Simulation summary

Compound, Symmetry, Case, expt., Theory, Remark, Result
IrPt, "R-3m, rhombohedral", -, -, PBEsol, -, average DOS within approximately ±0.2 eV of the Fermi level 1.302 states/eV per atom; avg. Fermi velocity vF 4.908 10⁵ m/s
MnFeAlSb, "P2_1, monoclinic", under uniaxial strain of -1.5% in the [001] direction, -, PBE, -, average DOS within approximately ±0.2 eV of the Fermi level 0.777 states/eV per atom; spin polarisation of the electronic states near the Fermi level -57.87 %; max. atomic spin moment ms 2.333 μ_B; strain-induced change in total energy 1.728 meV per atom; uniaxial stress (tension positive) -2.490 GPa
In2CO, P-6m2, -, -, PBE, -, average DOS within approximately ±0.2 eV of the Fermi level 0.125 states/eV per atom
rocksalt manganese(II) telluride, -, -, "MnTe (NiAs type, P63/mmc): ordered moment = 5 μB (for Mn)", PBEsol, not the ground state, average DOS within approximately ±0.2 eV of the Fermi level 0.636 states/eV per atom; avg. Fermi velocity vF 5.266 10⁵ m/s; spin polarisation of the electronic states near the Fermi level -18.69 %; max. atomic spin moment ms 4.240 μ_B
WSO6, "P4/mmm, tetragonal", -, -, r2SCAN, -, average DOS within approximately ±0.2 eV of the Fermi level 0.349 states/eV per atom
Tl2AgTiF6, "Fm-3m, cubic", "+1.5% (001) biaxial strain, out-of-plane dimension fixed", -, PBE, doubtful, average DOS within approximately ±0.2 eV of the Fermi level 0.607 states/eV per atom
Al, Im-3m, -, -, PBEsol, -, average DOS within approximately ±0.2 eV of the Fermi level 0.427 states/eV per atom; E − E_fcc 98.54 meV per atom
AlSbP2Br2, P2/m, -, -, PBEsol, -, average DOS within approximately ±0.2 eV of the Fermi level 0.235 states/eV per atom